Q: What does r2SCAN give for Sc1 Ti1 [Amm2]?
A: The volume is 21 Å³ per atom.

Task: estimate the r2SCAN+rVV10 result for silver indium telluride [Pna21].
Answer: field gradient Vzz (Ag) 1.12 ×10²¹ V/m², field gradient's asymmetry (Ag) 0.79, field gradient Vzz (In) -0.94 ×10²¹ V/m², field gradient's asymmetry (In) 0.65, quadrupole coupling size (In) 17.5 MHz and highest NQR line (In) 2.81 MHz

Task: estimate the r2SCAN result for Cr8 Cu3 Mg1 Se16 [R3m].
Answer: states at the Fermi level per eV per atom of its element (Cu 3d) 0.44, states at the Fermi level per eV per atom of its element (Cr 3d) 0.22 and states at the Fermi level per eV per atom of its element (Se 4p) 0.41

Task: estimate the r2SCAN result for In2 Pt3 Sn1 Y3 [Amm2].
Answer: states at Fermi level with spin-orbit coupling 0.47 per eV per atom

Task: estimate the r2SCAN + SOC result for Cl6 Li1 Na2 Rh1 [R3].
Answer: valence spin splitting 19 meV and conduction spin splitting 2 meV

Task: estimate the r2SCAN result for bismuth tetroxide [I41/amd].
Answer: plasma frequency 3.09 eV, rms Fermi velocity 5.36 ×10⁵ m/s, resistivity times mean free path 29.2 ×10⁻¹⁶ Ω m², lowest plasma frequency 2.18 eV, highest plasma frequency 3.45 eV and resistivity times mean free path along best axis 26.5 ×10⁻¹⁶ Ω m²

Q: What does r2SCAN give for As2 Ca1 O8 Zn2 [P-1]?
A: The electrons per atom (filled shells, O 2p) is 5.1 and the band centre from the valence band top (filled shells, O 2p) is -2.30 eV.

Task: estimate the r2SCAN result for Ge3 La3 Sc2 [P63/mcm].
Answer: nearest neighbours (La–Ge) 3.03 Å and nearest neighbours (Sc–Ge) 3.13 Å

Q: What does r2SCAN give for Ag3BiSb2S6 [P-1]?
A: The electron density of states mass is 1.3 m_e, the effective density of conduction states at 300 K is 3.7e+19 per cm³, the distance to the next conduction band is 0.08 eV, the hole mass is 0.67 m_e, the hole density of states mass is 0.66 m_e and the effective density of valence states at 300 K is 1.4e+19 per cm³.

Task: estimate the r2SCAN result for Fe1 Mn1 Sc1 [Imma].
Answer: states at the Fermi level 1.05 per eV per atom

Q: What does r2SCAN + SOC give for Fe1 Se2 Zr6 [P-62m]?
A: The magnetic anisotropy constant is 0.24 MJ/m³, the magnetic anisotropy energy is 0.26 meV per magnetic atom and the spin magnetisation is 0.07 T.

Task: estimate the r2SCAN result for Ag2 Ba1 S2 [Pnma].
Answer: energy of formation -1.1 eV per atom

Task: estimate the r2SCAN+rVV10 result for Cl6 Cu1 In1 Na1 [C2].
Answer: hole mass (at 3° from [10−1]) 1.4 m_e

Q: What does r2SCAN give for Al1 Ga3 Ni3 Pt1 [R3]?
A: The resistivity times mean free path along worst axis is 22.9 ×10⁻¹⁶ Ω m².

Task: estimate the r2SCAN+U result for F1 Mn4 O7 [P21].
Answer: resistivity times mean free path along worst axis 545 ×10⁻¹⁶ Ω m² and spin polarisation of current 100 %

Task: estimate the r2SCAN+rVV10 result for C6H5BrN2O2 [Pna21].
Answer: mean Bader charge (C) 0.13 e, mean Bader charge (H) 0.26 e, mean Bader charge (O) -0.52 e, mean Bader charge (N) -0.49 e and mean Bader charge (Br) -0.06 e